First-principles data

HSE gives Ar_i in Al2MgO4 spinel (Fd-3m, No. 227) a distance from the Ar atom to its nearest neighbour, Mg (charge +2) of 2.50 Å, a distance from the Ar atom to its nearest neighbour, Mg (charge +1) of 2.46 Å and a distance from the Ar atom to its nearest neighbour, Mg (charge 0) of 2.40 Å.